compound; space group; case; functional; remark; energy relative to the P2 ordering [meV atom⁻¹]
HfGe3O8; P-1, triclinic; ordered P-1 structure with 41% unlike-atom pairs; optB86b-vdW; doubtful: it includes the strain energy of another functional's geometry; -0.689
In2AlGaP2As2; P1, triclinic; -; PBEsol; -; 5.606